We ran DFT (r2SCAN) on MgLa [Pm-3m, no. 221] (in the MgY lattice) and found that its density of states within about 0.2 eV of the Fermi level is 0.873 states/eV per atom, its mean Fermi velocity is 4.414 10⁵ m/s, its Drude plasma energy (mean over directions) is 4.338 eV and its resistivity times mean free path, ρλ (mean over directions) is 13.22 10⁻¹⁶ Ω m².

We ran DFT-PBE on AgAu3 [P-3m1, no. 164] and found that its density of states within about 0.2 eV of the Fermi level is 0.280 states/eV per atom and its mean Fermi velocity is 12.72 10⁵ m/s.

We ran DFT-PBE on Ta2GeSi3 [P4mm] and found that its density of states within about 0.2 eV of the Fermi level is 0.279 states/eV per atom.

We ran WC on D022 TiAl3 (under 3 GPa) and found that its density of states within about 0.2 eV of the Fermi level is 0.422 states/eV per atom and its mean Fermi velocity is 4.684 10⁵ m/s.

When TaSiN2 [P3m1, no. 156] is calculated with DFT-PBEsol, the density of states within about 0.2 eV of the Fermi level is 0.687 states/eV per atom, the mean Fermi velocity is 2.082 10⁵ m/s, the shear modulus (Hill average) is 133.7 GPa, the Young's modulus (Hill average) is 342.1 GPa, the elastic constant C11 is 447.9 GPa and the elastic constant C12 is 154.4 GPa.

When beta-LiAl (+2% axial strain in the [110] direction) is calculated with DFT-PBEsol, the density of states within about 0.2 eV of the Fermi level is 0.173 states/eV per atom, the mean Fermi velocity is 5.749 10⁵ m/s, the Drude plasma energy (mean over directions) is 3.128 eV, the resistivity times mean free path, ρλ (mean over directions) is 32.59 10⁻¹⁶ Ω m², the energy relative to the unstrained cell is 1.288 meV/atom and the uniaxial stress, positive in tension is 1.415 GPa.

We ran WC on LaB6 [Pm-3m] and found that its density of states within about 0.2 eV of the Fermi level is 0.134 states/eV per atom.

When B2 CoAl [Pm-3m, no. 221] is calculated with DFT-PBE, the density of states within about 0.2 eV of the Fermi level is 0.429 states/eV per atom, the mean Fermi velocity is 2.838 10⁵ m/s, the shear modulus (Hill average) is 109.7 GPa, the Young's modulus (Hill average) is 273.6 GPa, the elastic constant C11 is 280.5 GPa and the elastic constant C12 is 130.1 GPa. In experiments on CoAl (Pm-3m), the Young's modulus is 300 GPa (B2, 250 K).